Simulation summary

Within HSE06, Sr$_2$Cu (space group I4/mmm) is found to have a formation energy of 0.03 eV atom⁻¹.
CuZn2AlS4 (space group I-4) was studied in r2SCAN+D4, where its formation energy equals -1.03 eV atom⁻¹.
Within WC, K2RhO2F (space group P-3m1) (remark: doubtful: it includes the strain energy of another functional's geometry) is found to have a formation energy of -1.58 eV atom⁻¹.
Within r2SCAN, Al$_3$B$_4$N$_7$ (space group R3m) is found to have a formation energy of -1.12 eV atom⁻¹.
SbOBr (space group P4/nmm) was studied in rev-vdW-DF2, where its formation energy equals -1.26 eV atom⁻¹.
CaSn$_2$Te$_3$ (space group Immm) was studied in PBEsol, where its formation energy equals -0.72 eV atom⁻¹.
Within HSE06, Co$_2$Al$_3$ (space group P-3m1) is found to have a formation energy of -0.22 eV atom⁻¹.
YMo$_2$B$_6$ (space group P6/mmm) was studied in HSE06 (remark: doubtful: it includes the strain energy of another functional's geometry), where its formation energy equals -0.42 eV atom⁻¹.
Within PBEsol, CaCdHgF$_6$ (space group Imm2) is found to have a formation energy of -2.51 eV atom⁻¹.
Mn$_5$Ru (space group Cmmm) was studied in vdW-DF (remark: doubtful: it includes the strain energy of another functional's geometry), where its formation energy equals 0.13 eV atom⁻¹.
PbHfO3 (space group P21/m) was studied in mBEEF, where its formation energy equals -2.74 eV atom⁻¹.
HfS$_2$ (space group Pca2$_1$) was studied in PBEsol, where its formation energy equals -1.51 eV atom⁻¹.
Mg$_2$ZnCd$_3$O$_6$ (space group P1) was studied in r2SCAN, where its formation energy equals -1.79 eV atom⁻¹.
Within LDA, Ge$_2$SSe$_2$Te (space group P3m1) is found to have a formation energy of -0.15 eV atom⁻¹.
Within mBEEF, tetragonal Cs₂Rb₂OIBr (space group I4mm) is found to have a formation energy of -1.63 eV atom⁻¹.
Ca2Rh3Pd (space group R-3m) was studied in r2SCAN, where its formation energy equals -0.50 eV atom⁻¹.
WPt3 (space group P4/mmm) was studied in r2SCAN, where its formation energy equals -0.24 eV atom⁻¹.
Within LDA, LiZrRuAs (space group F-43m) is found to have a formation energy of -0.65 eV atom⁻¹.
Within PET-MAD-S 1.6+D3(BJ) (machine-learned potential), GaAsS4 (space group I-4) is found to have a formation energy of -0.44 eV atom⁻¹.
Nb$_2$Mn$_3$Sn (space group R-3m) was studied in mBEEF (remark: doubtful: it includes the strain energy of another functional's geometry), where its formation energy equals 0.09 eV atom⁻¹.
ZnTl2Cl2 (space group I4/mmm) was studied in PET-MAD-S 1.6 (machine-learned potential), where its formation energy equals -0.65 eV atom⁻¹.
Within SevenNet-l3i5 (machine-learned potential), PtAg3Zn4 (space group P4/mmm) is found to have a formation energy of -0.19 eV atom⁻¹.
Within PET-OMat-S (machine-learned potential), Sc$_2$PtPd (space group P4/mmm) is found to have a formation energy of -1.06 eV atom⁻¹.
Within r2SCAN, CdAl$_4$P$_4$Te (space group R3m) is found to have a formation energy of -0.61 eV atom⁻¹.